When ZrTa3N6 in P21/m is calculated with r2SCAN, the formation energy is -1.36 eV per atom.
When La5Ag3 in I4/mcm is calculated with r2SCAN, the largest atomic moment is 0.27 μB, the magnetisation is 0.12 T, the size of the spin polarisation at Fermi level is 3 % and the lead of parallel spins over the best other order is 10 meV per magnetic atom.
We ran r2SCAN on Mg4Rh3Au in I4/mmm and found that its volume is 15.2 Å³ per atom.
When the (110) surface of Sr2TiRuO6 in P4/mmm is calculated with r2SCAN, the surface energy is 1.39 J/m².
When rubidium trisulfide in Cmc21 is calculated with r²SCAN+rVV10, the formation energy is -0.98 eV per atom.
We ran r2SCAN on a (100) slab of Li3PaS4 in P2/c (remark: may be polar) and found that its surface energy is 1.15 J/m².
When half-Heusler ZrIrAs is calculated with r2SCAN, the volume is 19.1 Å³ per atom.
When a (201) slab of W5Mn4Ru in P4/mmm is calculated with r2SCAN, the surface energy is 2.70 J/m².
When a (21-30) slab of WC-type ZrSe is calculated with r2SCAN, the surface energy is 1.57 J/m².
When LuVO3 in Pnma is calculated with r²SCAN+DMFT at 600 K, the magnetic ions' share of the states at the poorer edge of the gap by DMFT, taken as 0 if there is no gap or a wide band sets it is 84 %.
We ran r²SCAN+rVV10 on SrLaNiRuO6 in Pc and found that its calculated band gap is 1.27 eV.
Experiment gives BP (F-43m) a shear modulus of 136 GPa and a Young's modulus of 324 GPa. We ran r2SCAN on boron phosphide in Fm-3m and found that its shear modulus is 63 GPa and its Young's modulus is 167 GPa.
We ran the relaxation of a second structure type (r²SCAN+rVV10) on hexagonal lithium iodide and found that its calculated change of the functional's gap to the rock-salt form is -0.07 eV and its change of volume to the rock-salt form is -17.4 %.
We ran r2SCAN on MgSb2(PO4)2(OH)2 in P1 and found that its shear modulus is 17 GPa and its Young's modulus is 43 GPa.
When AlSi6P in R3m is calculated with HSE06, the calculated band gap is 0.54 eV.
We ran HSE06 on InAsTe3 in P21/m and found that its calculated band gap is 0.00 eV.
When the (100) surface of Li4P2O8·4H2O in P21/c is calculated with r²SCAN+rVV10, the surface energy is 0.37 J/m².
In experiments on Bi2O3 (P-421c), the band gap is 2.58 eV (β, indirect). When Bi2O3 in P-421c is calculated with HSE06, the calculated band gap is 2.68 eV.
We ran r2SCAN on a (031) slab of Fe2Rh5Ge in Pbam and found that its surface energy is 2.18 J/m².
When MgAuSb in F-43m is calculated with r2SCAN, the net magnetic moment is 0.00 μB per atom.
When Mg3Se2S in P-3m1 is calculated with r²SCAN+rVV10, the formation energy is -1.54 eV per atom.
We ran LDA on Mg3In in P63/mmc and found that its formation energy is -0.11 eV per atom.
We ran r²SCAN+U on hexagonal FeInO3 in P63/mmc and found that its magnetisation with spins free to turn is 0.00 T and its net moment per magnetic atom with spins free to turn is 0.00 μB.
When Li2SbS3 in P-1 is calculated with r2SCAN, the net magnetic moment is 0.00 μB per atom.
When ScMn6Sn6 in P6/mmm is calculated with r2SCAN (remark: the magnetic order is undecided), the net magnetic moment is 0.00 μB per atom.
When a (010) slab of Sr3CdS4 in Pmmm is calculated with r2SCAN, the surface energy is 0.41 J/m².
We ran the RPA on formation and cohesion (on r²SCAN's orbitals) on CoNiGa2 in P4/mmm and found that its cohesive energy by the RPA is 3.78 eV per atom.
When V4GaC3 in P63/mmc is calculated with r2SCAN, the shear modulus is 174 GPa and the Young's modulus is 420 GPa.
When K3CoCl5 in Pnma is calculated with r²SCAN+U+rVV10, the net magnetic moment is 0.00 μB per atom.
We ran DD-r²SCANH with spin-orbit coupling on Mg2CdO3 in P-3m1 and found that its excess of the least direct gap over the band gap by DD-r2SCANH is 0.17 eV.
When Sr2Fe2Si2C in C2/m is calculated with r2SCAN, the bulk modulus is 53 GPa.
When TiTe2 (P-3m1) is measured, the density is 6.28 g/cm³. We ran r²SCAN+D4 on 1T-TiTe2 in P-3m1 and found that its density is 6.06 g/cm³ and its states at Fermi level is 0.41 per eV per atom.